Computed values

Co3MnSc2 (P-3m1, #164); r2SCAN meta-GGA; E_f: -0.3 eV atom⁻¹